| compound | space group | system | functional | remark | result |
|---|---|---|---|---|---|
| Pt3Zr | I4/mmm, tetragonal | cell parameters taken from ZrAl3 | DFT (r2SCAN) | - | single-crystal elastic constant C13 110.4 GPa; single-crystal elastic constant C33 218.0 GPa; single-crystal elastic constant C44 64.73 GPa; Poisson's ratio from the Hill-averaged bulk and shear moduli 0.316; longitudinal sound velocity v_l (polycrystalline) 4.062 km s⁻¹; polycrystalline shear wave velocity 2.107 km s⁻¹ |
| Fe3CoTa4 | P4/mmm, tetragonal | - | DFT-PBEsol | - | single-crystal elastic constant C13 188.2 GPa; single-crystal elastic constant C33 338.6 GPa; single-crystal elastic constant C44 65.34 GPa; max. atomic spin moment m_s 1.200 Bohr magnetons; Poisson's ratio from the Hill-averaged bulk and shear moduli 0.368; longitudinal sound velocity v_l (polycrystalline) 4.832 km s⁻¹ |
| Ir2CoFe13 | P4/mmm, tetragonal | - | DFT (r2SCAN) | - | single-crystal elastic constant C13 156.1 GPa; single-crystal elastic constant C33 296.5 GPa; single-crystal elastic constant C44 119.1 GPa; max. atomic spin moment m_s 2.951 Bohr magnetons; Poisson's ratio from the Hill-averaged bulk and shear moduli 0.302; longitudinal sound velocity v_l (polycrystalline) 5.711 km s⁻¹ |
| YLaO2Te | I4mm, tetragonal | - | DFT-PBEsol | - | single-crystal elastic constant C13 43.71 GPa; single-crystal elastic constant C33 118.6 GPa; single-crystal elastic constant C44 18.66 GPa; Poisson's ratio from the Hill-averaged bulk and shear moduli 0.303; longitudinal sound velocity v_l (polycrystalline) 4.460 km s⁻¹; polycrystalline shear wave velocity 2.370 km s⁻¹ |
| Bi2CN2O2 | P63/mmc | - | DFT-PBEsol | - | single-crystal elastic constant C13 87.72 GPa; single-crystal elastic constant C33 177.4 GPa; single-crystal elastic constant C44 16.96 GPa; Poisson's ratio from the Hill-averaged bulk and shear moduli 0.387; longitudinal sound velocity v_l (polycrystalline) 4.322 km s⁻¹; polycrystalline shear wave velocity 1.854 km s⁻¹ |
| K2Ca2SbBi | P4mm | - | DFT-PBEsol | - | single-crystal elastic constant C13 14.05 GPa; single-crystal elastic constant C33 31.52 GPa; single-crystal elastic constant C44 6.41 GPa; Poisson's ratio from the Hill-averaged bulk and shear moduli 0.287; longitudinal sound velocity v_l (polycrystalline) 3.003 km s⁻¹; polycrystalline shear wave velocity 1.641 km s⁻¹ |
| InGaS2 | P3m1 | - | rev-vdW-DF2 | - | single-crystal elastic constant C13 11.68 GPa; single-crystal elastic constant C33 35.63 GPa; single-crystal elastic constant C44 10.75 GPa; Poisson's ratio from the Hill-averaged bulk and shear moduli 0.248 |
| 1T-hafnium ditelluride | P-3m1, trigonal | - | rev-vdW-DF2 | - | single-crystal elastic constant C13 11.75 GPa; single-crystal elastic constant C33 40.80 GPa; single-crystal elastic constant C44 17.17 GPa; Poisson's ratio from the Hill-averaged bulk and shear moduli 0.195 |
| IrYP | P-6m2, hexagonal | - | vdW-DF2 | - | single-crystal elastic constant C13 74.35 GPa; single-crystal elastic constant C33 124.8 GPa; single-crystal elastic constant C44 36.84 GPa; Poisson's ratio from the Hill-averaged bulk and shear moduli 0.360; longitudinal sound velocity v_l (polycrystalline) 4.377 km s⁻¹; polycrystalline shear wave velocity 2.047 km s⁻¹ |
| MgMoN2 | R-3m | - | DFT-PBEsol | - | single-crystal elastic constant C13 150.7 GPa; single-crystal elastic constant C33 429.7 GPa; single-crystal elastic constant C44 147.7 GPa; Poisson's ratio from the Hill-averaged bulk and shear moduli 0.240; longitudinal sound velocity v_l (polycrystalline) 8.421 km s⁻¹; polycrystalline shear wave velocity 4.923 km s⁻¹ |
| SnPdGd | P-62m, hexagonal | - | DFT (r2SCAN) | - | single-crystal elastic constant C13 78.16 GPa; single-crystal elastic constant C33 138.8 GPa; single-crystal elastic constant C44 56.23 GPa; max. atomic spin moment m_s 7.137 Bohr magnetons; Poisson's ratio from the Hill-averaged bulk and shear moduli 0.294; longitudinal sound velocity v_l (polycrystalline) 4.134 km s⁻¹ |
| InAuS2 | P42/m, tetragonal | - | DFT-PBEsol | doubtful: it relaxed to a cell whose proportions differ from the given one's by over 8% | single-crystal elastic constant C13 4.96 GPa; single-crystal elastic constant C33 57.67 GPa; single-crystal elastic constant C44 2.78 GPa; Poisson's ratio from the Hill-averaged bulk and shear moduli 0.262; longitudinal sound velocity v_l (polycrystalline) 1.676 km s⁻¹; polycrystalline shear wave velocity 0.952 km s⁻¹ |
| GaAlFe6Si4 | P6/mmm, hexagonal | - | DFT (r2SCAN) | - | single-crystal elastic constant C13 54.76 GPa; single-crystal elastic constant C33 311.2 GPa; single-crystal elastic constant C44 76.76 GPa; max. atomic spin moment m_s 1.899 Bohr magnetons; Poisson's ratio from the Hill-averaged bulk and shear moduli 0.222; longitudinal sound velocity v_l (polycrystalline) 7.131 km s⁻¹ |
| LiGe2 | R-3m, rhombohedral | - | DFT (r2SCAN) | - | single-crystal elastic constant C13 4.90 GPa; single-crystal elastic constant C33 53.69 GPa; single-crystal elastic constant C44 17.90 GPa; Poisson's ratio from the Hill-averaged bulk and shear moduli 0.186; longitudinal sound velocity v_l (polycrystalline) 4.213 km s⁻¹; polycrystalline shear wave velocity 2.616 km s⁻¹ |
| InGaB2N4 | I-42m | - | DFT (r2SCAN) | - | single-crystal elastic constant C13 168.3 GPa; single-crystal elastic constant C33 461.5 GPa; single-crystal elastic constant C44 156.6 GPa; Poisson's ratio from the Hill-averaged bulk and shear moduli 0.254; Vickers hardness predicted by an empirical model 21.55 GPa; longitudinal sound velocity v_l (polycrystalline) 8.571 km s⁻¹ |
| Ni3Bi | I4/mmm | - | DFT-PBEsol | - | single-crystal elastic constant C13 140.9 GPa; single-crystal elastic constant C33 193.5 GPa; single-crystal elastic constant C44 40.32 GPa; Poisson's ratio from the Hill-averaged bulk and shear moduli 0.388; longitudinal sound velocity v_l (polycrystalline) 4.229 km s⁻¹; polycrystalline shear wave velocity 1.812 km s⁻¹ |
| PdFeAs | P4/nmm, tetragonal | - | rVV10 | - | single-crystal elastic constant C13 126.5 GPa; single-crystal elastic constant C33 223.5 GPa; single-crystal elastic constant C44 17.73 GPa; max. atomic spin moment m_s 1.205 Bohr magnetons; Poisson's ratio from the Hill-averaged bulk and shear moduli 0.408; longitudinal sound velocity v_l (polycrystalline) 4.558 km s⁻¹ |
| Sn2BO3Br | P321, trigonal | - | DFT-PBEsol | - | single-crystal elastic constant C13 17.25 GPa; single-crystal elastic constant C33 39.92 GPa; single-crystal elastic constant C44 15.78 GPa; Poisson's ratio from the Hill-averaged bulk and shear moduli 0.301; longitudinal sound velocity v_l (polycrystalline) 3.562 km s⁻¹; polycrystalline shear wave velocity 1.900 km s⁻¹ |
| KTaSe2 | P63/mmc | - | DFT (LDA) | - | single-crystal elastic constant C13 38.48 GPa; single-crystal elastic constant C33 144.6 GPa; single-crystal elastic constant C44 45.65 GPa; Poisson's ratio from the Hill-averaged bulk and shear moduli 0.234; longitudinal sound velocity v_l (polycrystalline) 4.281 km s⁻¹; polycrystalline shear wave velocity 2.522 km s⁻¹ |
| NaCsPo | P4/nmm, tetragonal | - | DFT-PBEsol | - | single-crystal elastic constant C13 11.51 GPa; single-crystal elastic constant C33 21.88 GPa; single-crystal elastic constant C44 5.53 GPa; median of the energy distribution of optical transitions 4.091 eV; Poisson's ratio from the Hill-averaged bulk and shear moduli 0.294; longitudinal sound velocity v_l (polycrystalline) 2.232 km s⁻¹ |
| Ba3Mg2Cu2As4 | P-3m1 | - | DFT (r2SCAN) | - | single-crystal elastic constant C13 28.80 GPa; single-crystal elastic constant C33 95.75 GPa; single-crystal elastic constant C44 37.88 GPa; Poisson's ratio from the Hill-averaged bulk and shear moduli 0.220; longitudinal sound velocity v_l (polycrystalline) 4.471 km s⁻¹; polycrystalline shear wave velocity 2.679 km s⁻¹ |
| LuAgS2 | R-3m, rhombohedral | - | DFT-PBEsol | - | single-crystal elastic constant C13 59.72 GPa; single-crystal elastic constant C33 91.84 GPa; single-crystal elastic constant C44 5.24 GPa; Poisson's ratio from the Hill-averaged bulk and shear moduli 0.400 |
| TiLi4S4 | I-42m, tetragonal | - | DFT-PBEsol | - | single-crystal elastic constant C13 18.00 GPa; single-crystal elastic constant C33 31.76 GPa; single-crystal elastic constant C44 10.96 GPa; Poisson's ratio from the Hill-averaged bulk and shear moduli 0.287; longitudinal sound velocity v_l (polycrystalline) 4.905 km s⁻¹; polycrystalline shear wave velocity 2.682 km s⁻¹ |
| Pd3Mn2Ge | P-3m1, trigonal | at 6 gigapascals | hybrid DFT (HSE06) | - | single-crystal elastic constant C13 111.9 GPa; single-crystal elastic constant C33 277.7 GPa; single-crystal elastic constant C44 31.02 GPa; max. atomic spin moment m_s 4.399 Bohr magnetons; Poisson's ratio from the Hill-averaged bulk and shear moduli 0.392; longitudinal sound velocity v_l (polycrystalline) 4.764 km s⁻¹ |